Simulation summary

| formula | symmetry | case | method | remark | result |
|---|---|---|---|---|---|
| triclinic C7H6CuMo2N4O7(102) | P-1 | O termination above O and OH | r²SCAN+rVV10 | - | sphere-integrated magnetic moment of the topmost copper atoms 0.64 μB |
| rhombohedral Ni3Pd2(01-12) | R-3m | a half layer of Ni termination above Ni and Pd | r²SCAN | - | sphere-integrated magnetic moment of the topmost nickel atoms 0.91 μB |
| tetragonal ScZrIn2(102) | P4/mmm | ScZrIn2 termination above ScZrIn2 | r²SCAN | - | sphere-integrated magnetic moment of the topmost scandium atoms 0.42 μB |
| CaMn4Si5O15 | P-1 | (100) surface, ending in MnO over O | r²SCAN+U | - | sphere-integrated magnetic moment of the topmost manganese atoms 3.88 μB |
| triclinic AgTiF6(001) | P-1 | a half layer of Ag termination above 2 F | r²SCAN | - | sphere-integrated magnetic moment of the topmost silver atoms 0.56 μB |
| hexagonal HfCoGa(10-10) | P-62m | a half layer of HfCoGa termination above Ga | r²SCAN | - | sphere-integrated magnetic moment of the topmost cobalt atoms 1.44 μB |
| monoclinic Sr3CuIrO6(010) | C2/c | Sr2O2 termination above Sr | r²SCAN | - | sphere-integrated magnetic moment of the topmost copper atoms 0.63 μB; sphere-integrated magnetic moment of the topmost iridium atoms 0.43 μB |
| tetragonal Nb2VO6(100) | P4_2/mnm | 3 O termination above Nb2V | r²SCAN | - | sphere-integrated magnetic moment of the topmost vanadium atoms 1.78 μB |
| hexagonal gadolinia(01-11) | - | O termination above Gd | r²SCAN | - | sphere-integrated magnetic moment of the topmost gadolinium atoms 6.83 μB |
| rhombohedral MnPtF6(10-11) | R-3 | a half layer of Mn termination above F | r²SCAN+U | - | sphere-integrated magnetic moment of the topmost manganese atoms 4.07 μB |
| Cr3RhN | Pm-3m | (110) surface, ending in half a plane of Cr over CrRhN | r²SCAN | - | sphere-integrated magnetic moment of the topmost chromium atoms 2.80 μB |
| orthorhombic Ho3Co2Ge3(100) | Cmcm | Ho3Co2Ge3 termination above Ho3Co2Ge3 | r²SCAN | 4f moments left out | sphere-integrated magnetic moment of the topmost cobalt atoms 1.72 μB |
| A15 V3Pt(100) | - | a half layer of V termination above V2Pt | r²SCAN | - | sphere-integrated magnetic moment of the topmost vanadium atoms 0.00 μB |
| monoclinic FeSbTe(100) | P2_1/c | Te termination above Fe | r²SCAN | - | sphere-integrated magnetic moment of the topmost iron atoms 2.33 μB |
| monoclinic AgSeS2O8(10-1) | C2/m | O termination above 2 O | r²SCAN+rVV10 | - | sphere-integrated magnetic moment of the topmost selenium atoms 0.17 μB |
| trigonal Cr6C2N(10-10) | P-31m | a half layer of Cr2N termination above Cr2C | r²SCAN | - | sphere-integrated magnetic moment of the topmost chromium atoms 2.25 μB |